First-principles data

Crystal	Symmetry	Case	Method	Remark	Isotropic ¹⁷O hyperfine coupling a [MHz]	Axial ¹⁷O hyperfine coupling b (A∥ = a + 2b) [MHz]	Quadrupole coupling eQVzz/h of ¹⁷O [MHz]	Net spin on the atom (in its Voronoi cell) [electrons]
monoclinic HfO2	P21/c	Ca on Hf's site next to N on O's site, charge +2, spin 1/2, on the O site with 3 Hf at a mean 2.08 Å, about C1 symmetry, nucleus: O with 3 Hf at 2.05 to 2.12 Å, 2.59 Å from the atom with the most spin	DD-PBE0 on HSE06 geometries	-	-4.43	-3.82	-0.98	0.021
α-Al2O3	R-3c	Zn on Al's site next to Zn on Al's site, charge 0, spin 1, about Ci symmetry, nucleus: O with 2 Al at 1.85 to 1.94 Å and 2 Zn at 1.98 to 2.16 Å, with the most spin, mean of 2 alike	DD-PBE0 on HSE06 geometries	HSE06, which gave the structure, may spread the hole too far	-24.1	-54.1	-12.5	0.684